Computed values

Calculations on Ba-alloyed rock-salt SrO containing 8 Ba in place of Sr per 16 formula units (a single unstressed quasi-random cell) with r²SCAN+rVV10 (remark: not checked against measurements) yield a total energy minus that of 0.5 rock-salt SrO + 0.5 rock-salt BaO of 60.5 meV per formula unit.